Simulation summary

Task: estimate the rev-vdW-DF2 result for the reaction Ru(EtCp)* + O* → Ru(cyclo[C(CH2CH2)CHCHCHCH])* + OH* on Ru(10-11).
Answer: r(C···H) of the scissile bond in the transition structure 1.49 Å, length of the forming H-O bond in the transition state 1.20 Å, ν‡ (magnitude of the imaginary frequency, fixed slab) 1299 cm^-1, net Bader charge on the adsorbate in the activated complex -0.69 e and zero-point energy correction to the forward activation energy -0.14 eV

Q: What does rev-vdW-DF2 give for dissociation of adsorbed cyclo[CH2CH2CH2CH2CH2CH] into cyclo[CH2CH2CH2CH2CHCH]* and H* on Mo(111)?
A: The r(C···H) of the scissile bond in the transition structure is 1.51 Å, the ν‡ (magnitude of the imaginary frequency, fixed slab) is 859 cm^-1, the net Bader charge on the adsorbate in the activated complex is -0.67 e and the zero-point energy correction to the forward activation energy is -0.18 eV.